Computed values

- C<sub>10</sub>Br<sub>8</sub>N<sub>2</sub> [No. 14], external pressure of 1 GPa: DFT-LDA effective mass of electrons 1.50 m_0
- MgAlInHfO6 [R3]: DFT (PBEsol) effective mass of electrons 0.39 m_0
- ordered Hf<sub>0.5</sub>Ti<sub>0.5</sub>NiSi [No. 160], (0001) biaxial strain, ε = -1.5%: TM effective mass of electrons 0.74 m_0
- Cu<sub>2</sub>CaSiTe<sub>3</sub>S [No. 7]: PBEsol+D3(BJ) (remark: doubtful) effective mass of electrons 0.56 m_0
- SnZr<sub>2</sub>S<sub>6</sub> [No. 164], -3.6% biaxial (0001) strain at constant perpendicular cell length: AK13 effective mass of electrons 0.67 m_0
- GeH3Br [Cmc21]: r²SCAN+D3(BJ) effective mass of electrons 0.52 m_0
- titanite-type CaSi<sub>2</sub>O<sub>5</sub> [No. 15]: v2-sregTM effective mass of electrons 0.46 m_0
- TlAt [No. 225]: DFT-LDA effective mass of electrons 0.24 m_0
- PbMgSnS3 [P3m1]: r2SCAN meta-GGA effective mass of electrons 0.31 m_0
- Na2Ta2Se3S [P3m1]: HSE06 hybrid DFT effective mass of electrons 0.46 m_0
- Ge<sub>2</sub>H<sub>2</sub>Cl<sub>4</sub> [No. 14]: r²SCAN+D3(BJ) (remark: doubtful) effective mass of electrons 2.15 m_0
- Hg<sub>2</sub>SiTe<sub>4</sub> [No. 121]: DFT (PBEsol) effective mass of electrons 0.08 m_0